First-principles data

* Ge3Si in P3m1: GGA-PBEsol bulk modulus B 74 GPa